Calculated properties

At the r²SCANh level, Cd7Si8SbAs4P12 [P1] shows a net magnetic moment of 0.00 μB/atom. At the r²SCAN level, SrCu$_{2}$Zn$_{9}$ [I4$_{1}$/amd, No. 141] shows a net magnetic moment of 0.00 μB/atom. According to r²SCAN, Ba$_{3}$Nb$_{2}$O$_{7}$ [I4/mmm, No. 139] has a net magnetic moment of 0.00 μB/atom. According to r²SCAN, CaNi$_{4}$B [P6/mmm, No. 191] has a net magnetic moment of 0.00 μB/atom.